r2SCAN predicts that Sc8PdAg2 (space group C2/m, no. 12) has a DOS at EF of 0.57 per eV per atom.
r2SCAN gives Fe3B4 (space group Immm, no. 71) a DOS at EF of 0.26 per eV per atom.
r2SCAN gives MgAg3Zn2 (space group Cmmm, no. 65) a DOS at EF of 0.23 per eV per atom.
r2SCAN predicts that La12Ru6Bi (space group Im-3, no. 204) has a DOS at EF of 1.03 per eV per atom.
r2SCAN gives Ba5Ga5Si (space group P-6m2, no. 187) a DOS at EF of 0.44 per eV per atom.
r2SCAN gives Y5Ni2Ga (space group I4/mcm, no. 140) a DOS at EF of 0.93 per eV per atom.
r2SCAN gives LaIr2Sb2 (space group P4/nmm, no. 129) a DOS at EF of 0.58 per eV per atom.
r2SCAN gives Hf4Ni15Sn (space group P4/mmm, no. 123) a DOS at EF of 0.094 per eV per atom.
r2SCAN predicts that Ti6Al2N (space group I4/mmm) has a DOS at EF of 0.87 per eV per atom.
r2SCAN gives CoRuGaAl (space group F-43m, no. 216) a DOS at EF of 0.27 per eV per atom.
r2SCAN gives YCo6Si4 (space group P-6m2, no. 187) a DOS at EF of 0.47 per eV per atom.
r2SCAN gives Sr2Mg12Al7 (space group P-3) a DOS at EF of 0.36 per eV per atom.
r2SCAN predicts that Ti6ZnBi (space group Pm-3) has a DOS at EF of 1.31 per eV per atom.
r2SCAN gives Sr3La2N4 (space group C2/m, no. 12) a DOS at EF of 0.092 per eV per atom.
r2SCAN gives CrNi9In2 (space group P4/mmm) a DOS at EF of 0.88 per eV per atom.
r2SCAN predicts that HfNbSi2P2 (space group P4mm, no. 99) has a DOS at EF of 0.23 per eV per atom.
r2SCAN gives Ni8Ge2P (space group Immm) a DOS at EF of 0.53 per eV per atom.
r2SCAN predicts that Zr2CSe (space group R-3m) has a DOS at EF of 0.26 per eV per atom.
r2SCAN gives Sc2GeS (space group R-3m, no. 166) a DOS at EF of 0.20 per eV per atom.
r2SCAN predicts that Ca3ZnIn2 (space group Cmmm) has a DOS at EF of 0.51 per eV per atom.
r2SCAN predicts that K2Ga2Sn (space group I4/mmm, no. 139) has a DOS at EF of 0.25 per eV per atom.
r2SCAN predicts that Nb6Al7 (space group R-3m, no. 166) has a DOS at EF of 0.66 per eV per atom.
r2SCAN gives Zr5AlPb3 (space group P6_3/mcm, no. 193) a DOS at EF of 0.63 per eV per atom.
r2SCAN gives FePtAl2 (space group Fm-3m) a DOS at EF of 0.32 per eV per atom.